Calculated properties

AgGa11O12F12 in C2; r²SCAN+rVV10; total magnetic moment per atom: 0.0 μ_B/atom
Ta4Pd in I4/mmm; r2SCAN; total magnetic moment per atom: 0.0 μ_B/atom
SrBe(PO4)(OH) in P2_1/c; HSE06; total magnetic moment per atom: 0.0 μ_B/atom
LiBaYS3 in Cmcm; r2SCAN; total magnetic moment per atom: 0.0 μ_B/atom
Ir10BeZn9 in Cm; r2SCAN; total magnetic moment per atom: 0.0 μ_B/atom
AlF3 in R-3; r2SCAN; total magnetic moment per atom: 0.0 μ_B/atom
Nb4VBi2 in I4/mmm; r2SCAN; total magnetic moment per atom: 0.0 μ_B/atom
CsPt4CdB2 in I-42m; r2SCAN; total magnetic moment per atom: 0.0 μ_B/atom